crystal & space group & case & theory & remark & result \\
\hline
lithium hexahydridoplatinate(IV) (Li2PtH6) & Fm-3m & native Pt interstitial (Pt_i) & DFT-HSE06 & further charges may be stable & (+1/0) defect level above the top of the valence band 2.52 eV; (+1/0) defect level below the bottom of the conduction band 1.38 eV; (0/-1) defect level above the top of the valence band 3.76 eV; (0/-1) defect level below the bottom of the conduction band 0.14 eV; (-1/-2) defect level above the top of the valence band 3.77 eV; (-1/-2) defect level below the bottom of the conduction band 0.13 eV \\
Ta3SBr7 & Cm & substitutional O on the Br site (O_Br), crystallographic site 4b, atomic coordinates (0.18, 0.25, 0.27) & r2SCAN+rVV10 with HSE06 band edges & - & (+1/0) defect level above the top of the valence band 0.35 eV; (+1/0) defect level below the bottom of the conduction band 1.23 eV; (0/-1) defect level above the top of the valence band 1.25 eV; (0/-1) defect level below the bottom of the conduction band 0.33 eV \\
hafnon (hafnium silicate) & - & vacancy-H pair (V_Si–H_i) & PBE0 & the host may rearrange around v_Si–H_i(0) & (0/-3) defect level above the top of the valence band 3.08 eV \\
orthorhombic silver gallium sulfide & - & substitutional F on the S site (F_S), Wyckoff position 4a (0.1, 0.14, 0.61) & DFT-HSE06 & - & (+1/-1) defect level above the top of the valence band 1.99 eV; (+1/-1) defect level below the bottom of the conduction band 0.39 eV \\
CdSnF6 & R-3 & interstitial F & r2SCAN with HSE06 band edges & - & (+1/0) defect level above the top of the valence band 1.28 eV; (+1/0) defect level below the bottom of the conduction band 4.98 eV; (0/-1) defect level above the top of the valence band 2.40 eV; (0/-1) defect level below the bottom of the conduction band 3.85 eV \\
spinel ZnSc2O4 & - & substitutional Al on the Zn site (Al_Zn) & r2SCAN with HSE06 band edges & - & (+1/0) defect level above the top of the valence band 4.85 eV; (+1/0) defect level below the bottom of the conduction band 0.03 eV \\
zircon-type yttrium arsenate & I4_1/amd & O vacancy (V_O) & DFT-HSE06 & further charges may be stable & (+2/0) defect level above the top of the valence band 1.90 eV; (+2/0) defect level below the bottom of the conduction band 4.21 eV \\
diamond cubic silicon & Fd-3m & In-Cr pair (In_Si–Cr_i) & DFT-r2SCAN & - & (+1/0) defect level above the top of the valence band 0.17 eV \\
bismuth oxide (Bi2O3) & P2_1/c & substitutional Sn on the Bi site (Sn_Bi), reduced coordinates (0.21, 0.59, 0.07), position 4e & r2SCAN with HSE06 band edges & - & (+1/-1) defect level above the top of the valence band 1.59 eV; (+1/-1) defect level below the bottom of the conduction band 1.74 eV \\
yttrium gallium garnet (Y3Ga5O12) & Ia-3d & O vacancy (V_O) & DFT-HSE06 & further charges may be stable & (+2/+1) defect level above the top of the valence band 2.96 eV; (+2/+1) defect level below the bottom of the conduction band 2.39 eV; (+1/0) defect level above the top of the valence band 3.07 eV; (+1/0) defect level below the bottom of the conduction band 2.28 eV \\
yttrium oxyfluoride (YOF) & Pnma & native O interstitial (O_i) & r2SCAN with HSE06 band edges & - & (+2/+1) defect level above the top of the valence band 0.85 eV; (+2/+1) defect level below the bottom of the conduction band 5.81 eV; (+1/0) defect level above the top of the valence band 0.96 eV; (+1/0) defect level below the bottom of the conduction band 5.70 eV; (0/-2) defect level above the top of the valence band 1.94 eV; (0/-2) defect level below the bottom of the conduction band 4.72 eV \\
Li4SeO5 & C2/c & Fe on Li's site, site 8f at 0.2 0.34 0.15 & DFT-HSE06 & - & (+2/+1) defect level above the top of the valence band 1.69 eV; (+2/+1) defect level below the bottom of the conduction band 3.12 eV; (+1/0) defect level above the top of the valence band 3.76 eV; (+1/0) defect level below the bottom of the conduction band 1.04 eV; (0/-1) defect level above the top of the valence band 3.86 eV; (0/-1) defect level below the bottom of the conduction band 0.94 eV \\
Na2Sb4O7 & C2/c & interstitial H atom (H_i) & DFT-HSE06 & - & (+1/-1) defect level above the top of the valence band 2.77 eV; (+1/-1) defect level below the bottom of the conduction band 1.27 eV \\
Y3ScO6 & Ia-3 & O vacancy (V_O) & DD-RSH-CAM & - & (-1/-2) defect level above the top of the valence band 6.51 eV; (-1/-2) defect level below the bottom of the conduction band 0.21 eV \\
alpha-quartz silica & P3_221 & C-H pair (C_O–H_i) & DFT-HSE06 & - & (+1/0) defect level above the top of the valence band 1.59 eV; (+1/0) defect level below the bottom of the conduction band 6.19 eV; (0/-1) defect level above the top of the valence band 5.16 eV; (0/-1) defect level below the bottom of the conduction band 2.63 eV \\
vysotskite (palladium sulfide) & P4_2/m & interstitial H atom (H_i) & DFT-HSE06 & - & (+1/0) defect level above the top of the valence band 0.83 eV; (+1/0) defect level below the bottom of the conduction band 0.02 eV \\
thulium oxyiodide (TmOI) & P4/nmm & I vacancy (V_I) & r2SCAN+rVV10 with HSE06 band edges & 4f levels left out & (+1/0) defect level above the top of the valence band 3.25 eV; (+1/0) defect level below the bottom of the conduction band 1.02 eV; (0/-1) defect level above the top of the valence band 3.90 eV; (0/-1) defect level below the bottom of the conduction band 0.37 eV \\
corundum (alumina) & - & Hf-Mg pair (Hf_Al–Mg_Al) & DFT-HSE06 & - & (+1/0) defect level above the top of the valence band 0.37 eV; (+1/0) defect level below the bottom of the conduction band 7.74 eV; (0/-1) defect level above the top of the valence band 7.22 eV; (0/-1) defect level below the bottom of the conduction band 0.89 eV; (-1/-2) defect level above the top of the valence band 7.71 eV; (-1/-2) defect level below the bottom of the conduction band 0.40 eV \\
type-II clathrate Ge & Fd-3m & Ge vacancy, site 8a at 0.12 0.12 0.12 & DFT-HSE06 & In silicon so small a cell misses the pairing of the vacancy's bonds, so +1 comes out stable, which it isn't, and in r2SCAN the levels were 0.4 eV off & (+2/+1) defect level above the top of the valence band 0.54 eV; (+2/+1) defect level below the bottom of the conduction band 0.88 eV; (+1/0) defect level above the top of the valence band 0.56 eV; (+1/0) defect level below the bottom of the conduction band 0.86 eV \\
Cu2GaBS4 & I-4 & substitutional N on the S site (N_S) & DFT-HSE06 & further charges may be stable & (0/-1) defect level above the top of the valence band 0.49 eV; (0/-1) defect level below the bottom of the conduction band 2.59 eV \\
LiGeSe2 & P-1 & substitutional As on the Se site (As_Se), 2i site at (0.29, 0.78, 0.4) & r2SCAN with HSE06 band edges & further charges may be stable & (0/-1) defect level above the top of the valence band 0.91 eV; (0/-1) defect level below the bottom of the conduction band 1.15 eV \\
Cu2SiS3 & Cmc2_1 & substitutional Al on the Si site (Al_Si) & r2SCAN with HSE06 band edges & - & (0/-1) defect level above the top of the valence band 0.12 eV; (0/-1) defect level below the bottom of the conduction band 2.27 eV \\
La2SnS5 & Pbam & substitutional Mg on the La site (Mg_La) & DFT-HSE06 & - & (0/-1) defect level above the top of the valence band 0.01 eV; (0/-1) defect level below the bottom of the conduction band 0.58 eV \\
CaB5O8(OH)·H2O & P2_1/c & O vacancy (V_O), reduced coordinates (0.39, 0.67, 0.28), position 4e & DFT-HSE06 & - & (+2/0) defect level above the top of the valence band 1.82 eV; (+2/0) defect level below the bottom of the conduction band 5.51 eV \\
Sr2GeSe4 & Ama2 & F on Se's site, site 4b at 0.25 0.08 0.81 & DFT-HSE06 & - & (+1/-1) defect level above the top of the valence band 1.79 eV; (+1/-1) defect level below the bottom of the conduction band 0.91 eV \\
chalcopyrite silver indium sulfide & - & substitutional Fe on the In site (Fe_In) & DFT-HSE06 & - & (0/-1) defect level above the top of the valence band 0.99 eV; (0/-1) defect level below the bottom of the conduction band 0.54 eV \\
Al5C3N & P6_3/mmc & substitutional Si on the N site (Si_N) & r2SCAN with HSE06 band edges & - & (+3/+2) defect level above the top of the valence band 0.84 eV; (+3/+2) defect level below the bottom of the conduction band 1.48 eV; (+2/+1) defect level above the top of the valence band 0.95 eV; (+2/+1) defect level below the bottom of the conduction band 1.37 eV \\
Ag2MgSnS4 & P-42m & Sn on the Mg site (Sn_Mg) & DFT-HSE06 & further charges may be stable & (+2/+1) defect level above the top of the valence band 0.82 eV; (+2/+1) defect level below the bottom of the conduction band 0.78 eV; (+1/0) defect level above the top of the valence band 0.86 eV; (+1/0) defect level below the bottom of the conduction band 0.73 eV \\
perovskite calcium zirconium sulfide & - & native Zr interstitial (Zr_i) & r2SCAN with HSE06 band edges & further charges may be stable & (+4/+3) defect level above the top of the valence band 1.45 eV; (+4/+3) defect level below the bottom of the conduction band 0.58 eV; (+2/+1) defect level above the top of the valence band 1.89 eV; (+2/+1) defect level below the bottom of the conduction band 0.14 eV \\
beta-Mg2P2O7 & C2/m & O vacancy, site 2c at 0 0 0.5 & r2SCAN with HSE06 band edges & further charges may be stable & (+2/0) defect level above the top of the valence band 2.75 eV; (+2/0) defect level below the bottom of the conduction band 4.74 eV \\
wurtzite aluminum nitride & - & C-C pair (C_N–C_N) & DFT-r2SCAN & C_N–C_N(+3) may not be converged & (+3/+2) defect level above the top of the valence band 0.47 eV \\
BaZnAsF & P4/nmm & substitutional Al on the Zn site (Al_Zn) & DFT-HSE06 & - & (+1/0) defect level above the top of the valence band 0.99 eV; (+1/0) defect level below the bottom of the conduction band 0.01 eV \\